Simulation summary

Compound & Symmetry & Theory & Enthalpy of formation [eV per atom] & experiment \\
\hline
Br$_9$Cs$_3$Ti$_2$ & Cmc2$_1$, #36 & r²SCAN+U+rVV10 & -1.78 & Br9Cs3Ti2 (P63/mmc): formation enthalpy = -623 kcal/mol \\